According to Boltzmann equation in the hybrid HSE06, orthorhombic Ni3As2O8 (remark: without scattering by spins) has a κ_L,max/κ_L,min (HSE06, 300 K) of 1.33, a HSE06 lattice thermal conductivity along the least conductive direction at 300 K of 10.96 W m-1 K-1 and a mean phonon thermal conductivity at 300 K from Boltzmann transport with the HSE06 hybrid functional of 12.74 W m-1 K-1. According to Boltzmann equation in the hybrid HSE06, RuCa3NaO6 in R-3c (remark: without scattering by spins) has a κ_L,max/κ_L,min (HSE06, 300 K) of 1.25, a HSE06 lattice thermal conductivity along the least conductive direction at 300 K of 4.00 W m-1 K-1 and a mean phonon thermal conductivity at 300 K from Boltzmann transport with the HSE06 hybrid functional of 4.33 W m-1 K-1. At the Boltzmann equation in the hybrid HSE06 level, EuMoO4 in I41/a (remark: without scattering by spins) shows a κ_L,max/κ_L,min (HSE06, 300 K) of 1.18, a HSE06 lattice thermal conductivity along the least conductive direction at 300 K of 2.51 W m-1 K-1 and a mean phonon thermal conductivity at 300 K from Boltzmann transport with the HSE06 hybrid functional of 2.82 W m-1 K-1. At the Boltzmann equation in the hybrid HSE06 level, CuCdF4 in I4/mcm (remark: without scattering by spins) shows a κ_L,max/κ_L,min (HSE06, 300 K) of 1.12, a HSE06 lattice thermal conductivity along the least conductive direction at 300 K of 2.56 W m-1 K-1 and a mean phonon thermal conductivity at 300 K from Boltzmann transport with the HSE06 hybrid functional of 2.67 W m-1 K-1. According to Boltzmann equation in the hybrid HSE06, VOF2 in Cc (remark: without scattering by spins) has a κ_L,max/κ_L,min (HSE06, 300 K) of 1.52, a HSE06 lattice thermal conductivity along the least conductive direction at 300 K of 5.05 W m-1 K-1 and a mean phonon thermal conductivity at 300 K from Boltzmann transport with the HSE06 hybrid functional of 6.37 W m-1 K-1. At the Boltzmann equation in the hybrid HSE06 level, V3Ga2O8 in C2/c (remark: without scattering by spins) shows a κ_L,max/κ_L,min (HSE06, 300 K) of 1.6, a HSE06 lattice thermal conductivity along the least conductive direction at 300 K of 14.57 W m-1 K-1 and a mean phonon thermal conductivity at 300 K from Boltzmann transport with the HSE06 hybrid functional of 19.80 W m-1 K-1. According to Boltzmann equation in the hybrid HSE06, SnAgF6 in P-1 (remark: without scattering by spins) has a κ_L,max/κ_L,min (HSE06, 300 K) of 2.47, a HSE06 lattice thermal conductivity along the least conductive direction at 300 K of 0.96 W m-1 K-1 and a mean phonon thermal conductivity at 300 K from Boltzmann transport with the HSE06 hybrid functional of 1.73 W m-1 K-1.